Computed values

Compound  Case  Functional  Remark  Areal density of contacts from the film's O to the electrode's Fe [per nm²]  Shortest length of contacts from the film's O to the electrode's Fe [Å]  Mean length of contacts from the film's O to the electrode's Fe [Å]  Areal density of contacts from the film's Ba to the electrode's Fe [per nm²]  Shortest length of contacts from the film's Ba to the electrode's Fe [Å]  Mean length of contacts from the film's Ba to the electrode's Fe [Å]
short-circuited Fe(001)/BaTiO₃(001)/Fe(001) capacitor with a tetragonal P4mm film  17 cation planes thick, ending in BaO, bcc Fe strained to fit the film, abrupt single-domain model, at the interface that the polarization points toward  r²SCAN+rVV10  not checked against measurements  6.4  2.00  2.00  31.8  2.73  3.40